monoclinic (P21/c) Hf0.5Zr0.5O2 with Sm on 18.8% of the cation sites and compensating vacancies on 4.69% of the O sites, stress-free, one quasi-random Hf13Zr13Sm6O61 cell | r²SCAN+rVV10 | mean strain-clamped static permittivity, electronic plus ionic: 18.3 | lowest principal static κ at fixed strain: 16.2 | intermediate principal static κ at fixed strain: 19.0 | ε_max^S (static, largest principal value): 19.9